## SiH2S (space group C2/m)
r²SCAN+rVV10 results
net magnetization: 0.00 μB per atom

## Sc3Pd3BeSi2 (space group P-62m)
r²SCAN results
B0: 133 GPa

## Bi3MgScLi4 (space group C2221, #20), start: r²SCAN
GW (G0W0@r²SCAN) results
theoretical band gap Eg: 1.91 eV

## Al2SeS2 (space group C2/c)
HSE06 results
net magnetization: 0.00 μB per atom

## MnCrAs2 (space group P21/m, #11)
PBE results
theoretical band gap Eg: 0.00 eV

## Re4BC (space group P-6m2)
r²SCAN results
shear modulus μ: 248 GPa
modulus of elasticity in tension: 616 GPa

## YMgPt2 (space group P63/mmc)
r²SCAN results
heat of formation: -1.11 eV/atom

## B4PS3 (space group P2/m, #10)
r²SCAN, on the structure from HSE06 results
electronic contribution to the dielectric constant (r2SCAN): 6.30

## TiCsF5 (space group Immm, #71)
r²SCAN results
heat of formation: -3.56 eV/atom

## LiOsSn4 (space group I4/mcm)
r²SCAN results
heat of formation: -0.12 eV/atom

## Li3Al2H12B (space group P21/c, #14)
DD-RSH-CAM results
theoretical band gap Eg: 7.79 eV

## Lu2Mo3O12 (lutetium molybdate) (space group R32, #155)
PBE results
net magnetization: 0.00 μB per atom

## LiBF4 (lithium tetrafluoroborate) (space group Cmcm, #63)
HSE06 results
theoretical band gap Eg: 11.49 eV

## MnAgO2 (space group C2/m, #12), start: r²SCAN
spin-polarised G0W0@r²SCAN (with PBE+U's spin-orbit coupling added) results
QP gap Eg (G0W0/r2SCAN, with spin-orbit interaction): 1.72 eV
exchange splitting of the conduction band edge from G0W0 on top of r2SCAN including spin-orbit coupling: 0.00 eV
position of the lowest empty d state relative to the CBM from r²SCAN-based G₀W₀ with spin-orbit coupling: 0.00 eV

## OsAgCa3O6 (space group R-3c, #167)
r²SCAN results
theoretical density: 6.03 g/cm3
formation energy with respect to competing phases: 90 meV/atom
cohesive energy Ec: 5.30 eV/atom

## ThNiSn (space group Pnma)
r²SCAN results
B0: 97 GPa

## CsNaCr2S4 (space group Imma)
PBE results
largest local moment: 3.08 Bohr magnetons
saturation magnetization: 0.42 T
FM stabilisation energy against the most favourable competing order: 33 meV per magnetic atom

## FeWCeB6 (space group Imm2, #44)
r²SCAN results
largest local moment: 1.69 Bohr magnetons
saturation magnetization: 0.00 T
Fermi-level spin polarization magnitude: 0.0 %
FM stabilisation energy against the most favourable competing order: -9 meV per magnetic atom

## Ag3Na4Cl7 (space group I4/mmm, #139)
r²SCAN+rVV10 results
heat of formation: -1.51 eV/atom

## Tl4CsF5 (space group I-4, #82)
PBE results
theoretical density: 6.77 g/cm3
formation energy with respect to competing phases: 14 meV/atom
cohesive energy Ec: 3.35 eV/atom

## BPS3 (space group P213, #198)
r²SCAN+rVV10 results
cell volume per atom: 23.4 Å³ per atom

## BePd2I (space group P4/nmm, #129)
HSE06 results
theoretical band gap Eg: 0.00 eV

## OsTiSi (space group P-62m, #189)
PBE results
cell volume per atom: 14.1 Å³ per atom

## CuF3 (space group R-3c)
r²SCAN results
decomposition energy per F2 released: 2.30 eV per molecule
weight fraction released as F2 in the first step: 15.8 %

## Th3UO8 (space group Cmmm)
r²SCAN results
heat of formation: -4.05 eV/atom

## TlOBr (space group R-3m, #166)
r²SCAN+rVV10 results
heat of formation: -0.71 eV/atom

## Li2La2Ti3O10 (space group I4/mmm)
r²SCAN+U results
net magnetization: 0.00 μB per atom

## PrNaTe2 (space group Fd-3m, #227)
PBE results
heat of formation: -1.33 eV/atom

## ScAlN2 (space group R-3m), compare: mixture
LDA against the same mixture results
energy above the competing phase assemblage in the local-density approximation: 136 meV/atom

## PH2F3 (space group P1)
r²SCAN+D4 results
cell volume per atom: 11.8 Å³ per atom

## MoCa2O4 (space group C2/m, #12)
r²SCAN+U results
net magnetization: 0.00 μB per atom

## AgTlF6 (space group P42/m, #84)
r²SCAN results
largest local moment: 0.93 Bohr magnetons
saturation magnetization: 0.00 T
FM stabilisation energy against the most favourable competing order: -9.6 meV per magnetic atom